First-principles data

We ran r²SCAN+rVV10 on atomic N adsorbed on bare amorphous InGaZnO4 (coverage 0.86 per nm²) (remark: one small patch, and a learned potential made the glass; a bond of the surface opens) and found that its minimum N-In distance between adsorbate N and surface In is 2.10 angstrom, its minimum N-Zn distance between adsorbate N and surface Zn is 2.07 angstrom and its minimum N-O distance between adsorbate N and surface O is 1.35 angstrom.
We ran r²SCAN+rVV10 on atomic N adsorbed on bare bixbyite In2O3(111) (θ = 0.56 nm⁻²) (remark: the gap nearly closes, so it's sensitive to the cell and method; a bond of the surface opens) and found that its minimum N-In distance between adsorbate N and surface In is 2.44 angstrom and its minimum N-O distance between adsorbate N and surface O is 1.25 angstrom.